First-principles data

At the DFT (PBEsol) level, Mn3Fe2Co2 (space group Fmmm) (at p = 1.5 GPa) shows a D(E) averaged from about 0.2 eV below to about 0.2 eV above E_F of 1.600 states/eV per atom, a spin polarization ratio near the Fermi energy of 8.12 % and a largest on-site spin moment of 2.230 μB. According to mBEEF, Sc2Cu2Al2InSn (space group Cmmm) has a D(E) averaged from about 0.2 eV below to about 0.2 eV above E_F of 0.436 states/eV per atom.